Simulation summary

At the PBEsol level, KTaO3 perovskite (stress-free, space group Pm-3m, pseudocubic axes a ≤ b ≤ c, single domain at 0 K and fixed strain) (remark: the same calculation in r2SCAN+rVV10 missed its lab check; the soft mode is very sensitive to the pseudopotentials) shows a b-axis large-signal dielectric constant κ for a ±1 MV/cm field swing of 152, a change in polarization along b on applying 1 MV/cm of 13.36 μC cm⁻² and a stored energy density ∫E dP from 0 to 1 MV/cm along b of 4.97 J/cm³.